cubic Li8PoTe3 (space group Pm-3m) | HSE06 | E_f -1.1 eV atom⁻¹
TaPt2S3Se3 (space group Cm) | HSE06+D3(BJ) | E_f -0.6 eV atom⁻¹